## Hg2Zn3Se4Te in R3m, +0.5% biaxial strain in the (0001) plane
Hartree-Fock results
strain energy: 0.473 meV/atom
average in-plane stress (tensile positive): 0.508 GPa

## D019 Ti3Sn in P63/mmc
hybrid DFT (HSE06) results
remark: without LO-TO splitting
highest-frequency Γ mode without LO–TO splitting: 284 cm-1

## Al5P2As2Bi in R3m
hybrid DFT (HSE06) results
remark: doubtful
computed band gap: 0.29 eV

## CaMgPH in P4/nmm
LDA+SOC results
compression modulus: 52 GPa

## PdPtSb2 in P-3m1
DFT (r2SCAN) results
crystal density: 10.89 g/cm³
average nearest-neighbour interatomic distance: 2.757 angstrom
a: 4.132 angstrom
c lattice constant: 5.622 angstrom
average Pt-site bond length (8 nearest neighbors): 2.762 angstrom

## NaCaCdInBr6 in R3
hybrid DFT (HSE06) results
volume: 32.6 Å^3/atom

## HgTlAs3O6 in R3
DFT (r2SCAN) results
E_form: -1.03 eV per atom

## Ni3Ge in P63/mmc, +1.2% uniaxial strain along [1-100]
DFT (PBEsol) results
density of states N(E) averaged over approximately EF ± 0.2 eV: 0.671 states/eV per atom
strain energy: 1.149 meV/atom
σ (uniaxial, tension positive): 2.845 GPa

## Rb2PdCdHgCl8 in Cm
PET-OMat-S (machine-learned potential) results
volume: 30.6 Å^3/atom

## In4AlAs5 in I-4m2
PET-OMAD-S (machine-learned potential) results
C44: 34.73 GPa
νH: 0.296
empirically estimated Vickers hardness: 3.915 GPa
longitudinal wave speed cL in a polycrystal: 4.119 km s⁻¹
polycrystalline shear wave velocity: 2.217 km s⁻¹
Debye temperature from elastic constants: 245.3 K

## InGa4PBi4 in R3m, on the lattice of InGa4PSb4
HSEsol results
computed band gap: 0.00 eV

## MnP-type platinum monogermanide in Pnma
vdW-DF2 results
density of states N(E) averaged over approximately EF ± 0.2 eV: 0.361 states/eV per atom

## Ta2CrIr in P4/mmm, at 4 GPa
DFT (PBEsol) results
density of states N(E) averaged over approximately EF ± 0.2 eV: 0.665 states/eV per atom
mean Fermi speed: 3.944 10⁵ m/s

## ScPd2Ga in P63/mmc
HSEsol results
density of states N(E) averaged over approximately EF ± 0.2 eV: 0.559 states/eV per atom

## SrCaO2 in P4/mmm
AM05 results
volume: 15.4 Å^3/atom

## TaV3Si2C2 in P3m1
hybrid DFT (HSE06) results
E_form: -0.64 eV per atom